Simulation summary

| Formula | Symmetry | Case | Functional | Remark | Mean density of states in a window of roughly ±0.4 eV centred on EF [states/eV per atom] |
|---|---|---|---|---|---|
| Al5TaZn2 | C2/m | Hf substitutional on Ta, 1 out of 4 | r2SCAN+D3(BJ) | - | 0.339 |
| Mg2Pt3Pd8 | P-1 | neutral Mg vacancy, 26-atom cell | rev-vdW-DF2 | - | 1.203 |
| Mg3RhPt2 | P-3m1 | Ca substituting for Mg (next to 4 Pt and 4 Rh), 1 in 24 | PBEsol | - | 0.251 |
| Mo6TaV | P4/mmm | Sc substitutional on Ta, 1 out of 4 | r2SCAN | - | 0.561 |
| BCa3Ir2 | C2/c | - | HSE06 | - | 0.364 |
| Cu2SiTe4 | P-42m | Sb substituting for Cu, 1 in 8 | r2SCAN | - | 0.541 |
| Ni5Ga6 | C2/m | neutral Ni vacancy (site 2 of 3), 33-atom cell | PBEsol | doubtful: it relaxed to a cell whose proportions differ from the given one's by over 8% | 0.420 |
| C3Hf2Ta2 | P-1 | neutral Ta on the Hf site, 35-atom supercell | rev-vdW-DF2 | - | 0.294 |